Compound	Space group	Theory	Hole effective mass mh* harmonically averaged over directions [m₀]	max. Γ phonon freq. (computed cell) [1/cm]	Energy relative to the composition-weighted average of LaSF and LaSeF in their P-6m2 forms [meV atom⁻¹]
La4Se3SF4	Fmm2	r²SCAN	0.602	346.0	4.589